Simulation summary

Calculations on Tl2Ni3S4 (thallium nickel sulfide) [Fddd] with GGA-PBE yield a cell volume per atom of 21.7 Å^3/atom.
With GGA-PBE, we obtain for Ba2LaInSe3S2 [Cmc2_1] a cell volume per atom of 30.6 Å^3/atom.
With r²SCAN, we obtain for CaMo2O7 (calcium molybdenum oxide) [P-1] a cell volume per atom of 12.9 Å^3/atom.
Calculations on TlBaI3 (thallium barium iodide) [R3c] with GGA-PBE yield a cell volume per atom of 53.5 Å^3/atom.